When iridium replacing titanium (IrTi) in rutile (O2Ti) (charge +1, spin 1, about D2h symmetry, nucleus: Ti with 6 O at 1.88 to 2.05 Å, 3.61 Å from the atom with the most spin, mean of 4 alike) is calculated with HSE06 (remark: hardly checked against measurements for such a metal), the ⁴⁷Ti Fermi contact term a_iso is -0.23 MHz and the dipolar hyperfine constant T for ⁴⁷Ti (A∥ = a_iso + 2T) is -0.28 MHz.